Computed values

Formula, Space group, Functional, Mean density of states in a window of roughly ±0.2 eV centred on EF [states/eV per atom]
La2Pd2Au3, C2/m, vdW-DF2, 0.450